Calculations on the (010) surface of InBiS2 (P21/m) (11.1 Å film) with LDA (remark: doubtful: it includes the strain energy of another functional's geometry) yield a surface energy γ of 0.48 J m⁻².
Calculations on the (110) surface of Sc₂NO (#15) (9.5 Å thick film) with r2SCAN yield a surface energy γ of 1.88 J m⁻².
With r²SCAN+SOC, we obtain for the (11-20) surface of YScSe2 (P-3m1) (9.5 Å film) a surface energy γ of 0.98 J m⁻².
Calculations on the (001) surface of TaVO₄ (#14) (5.0 Å thick film) with HSE06 yield a surface energy γ of 1.30 J m⁻².
With WC, we obtain for the (112̄0) surface of Al₂In (#164) (7.5 Å thick film) (remark: doubtful: it includes the strain energy of another functional's geometry) a surface energy γ of 0.60 J m⁻².
Calculations on the (010) surface of MnB₄ (#58) (8.0 Å thick film) with mBEEF (remark: doubtful: it includes the strain energy of another functional's geometry) yield a surface energy γ of 4.19 J m⁻².
With PBEsol, we obtain for the (11-20) surface of NbPtCu (P-6m2) (6.5 Å film) a surface energy γ of 2.51 J m⁻².
Calculations on the (112̄0) surface of GaZnMn₄C₂ (#187) (7.1 Å thick film) with PET-OMat-S (machine-learned potential) yield a surface energy γ of 1.96 J m⁻².
Calculations on the (111) surface of Mg2C (Fm-3m) (18.8 Å film) with r2SCAN yield a surface energy γ of 0.97 J m⁻².
Calculations on the (010) surface of Fe₅Si (#65) (11.8 Å thick film) with N12 (remark: doubtful: it includes the strain energy of another functional's geometry) yield a surface energy γ of 3.03 J m⁻².
Calculations on the (110) surface of TaNb3Ru4 (P4/mmm) (10.7 Å film) with r2SCAN yield a surface energy γ of 2.45 J m⁻².
Calculations on the (110) surface of Ru2NiAl2 (I4mm) (8.3 Å film) with optB86b-vdW (remark: doubtful: it includes the strain energy of another functional's geometry) yield a surface energy γ of 2.22 J m⁻².
With PBEsol, we obtain for the (112̄0) surface of hcp Au (7.2 Å thick film) (remark: doubtful) a surface energy γ of 1.16 J m⁻². Measurements on Au (Fm-3m) find a mean surface energy of 1.41 J/m² (at melting point, in vacuum, zero creep).
With PBEsol, we obtain for the (101) surface of ZnIr₂Sc₃ (#123) (12.1 Å thick film) a surface energy γ of 2.20 J m⁻².
With LDA, we obtain for the (100) surface of InRh₂Np₂ (#127) (7.5 Å thick film) (remark: doubtful: it includes the strain energy of another functional's geometry) a surface energy γ of 1.79 J m⁻².
Calculations on the (100) surface of Cu₂SrSi₂ (#139) (6.2 Å thick film) with SOGGA (remark: doubtful: it includes the strain energy of another functional's geometry) yield a surface energy γ of 1.33 J m⁻².